{"formula": "OH-terminated α-cristobalite SiO2(101) with 4.9 OH nm⁻² as single silanols", "case": "reaction O-SnMe3* + NH3 → O-SnMe2(NH2)* + CH4 (co-reactant's ligand exchange; following O-H* + SnMe4 → O-SnMe3* + CH4; the grafted Sn is bonded to one O of the surface), in-plane supercell area of 1.63 nm²", "xc": "transition-state theory on HSE06-D3(BJ)//r2SCAN+rVV10", "remark": "r2SCAN+rVV10 missed its lab check on barriers; a higher saddle may lie on the way", "log_10 k(300 °C) for barrier crossing by the adsorbed reactant (k in s⁻¹)": -3.3, "log_10 k(400 °C) for barrier crossing by the adsorbed reactant (k in s⁻¹)": -1.1}